PBE predicts that ScTaO4 (P-4m2) (on the lattice of YTaO4) (remark: doubtful) has an effective mass of electrons of 0.68 m_0.
HSEsol predicts that Cd5 S3 Se2 (#160) has a calculated electronic band gap of 1.49 eV.
HSE06 predicts that InF3 (Pm-3m) has a calculated electronic band gap of 5.95 eV. As measured, InF3 (R-3c) has a band gap of 8.2 eV.
MACE-MPA-0+D3(BJ) (machine-learned potential) predicts that Al1 N5 Sc2 Y2 (#166) has a formation energy per atom of -1.77 eV per atom.